Computed values

compound, symmetry, theory, remark, bulk modulus [GPa]
IrSn₄, P4/nbm, GGA-PBEsol, -, 83
Ni₂AgIn, P-3m1, PET-OMat-S (machine-learned potential), -, 105
TiNi₅, Cmmm, SevenNet-0 (machine-learned potential), -, 208
Ca₄Cu, P-42₁c, HSE, -, 21
Sc5SiSe2S2, C2/m, PET-MAD-S 1.6 (machine-learned potential), -, 84
Ag₃CuIn₃, P6₃/mmc, PET-OMAD-S (machine-learned potential), -, 72
Y₂ScC, C2/c, GGA-PBEsol, doubtful: it relaxed to a cell whose proportions differ from the given one's by over 8%, 61
In₃Se₄, Fd-3m, PET-MAD-S 1.6 (machine-learned potential), -, 53
SrAg₃Ga, I4mm, GGA-PBEsol, -, 65
PdPt5B4, C2, r²SCAN, -, 242
CoMg₄, Pm-3m, rVV10, -, 40
Sc₂BiSbO₈, Immm, GGA-PBEsol, -, 171
TaNb₁₂Sb₃, Pmmm, GGA-PBEsol, -, 186
Ra2TeH2, I4/mmm, GGA-PBEsol, -, 31
Sc₆BiSb₂Se₃, C2/m, PET-MAD-S 1.6 (machine-learned potential), -, 67
Au₂Bi₃, P6₃/mmc, MACE-MPA-0 (machine-learned potential), -, 61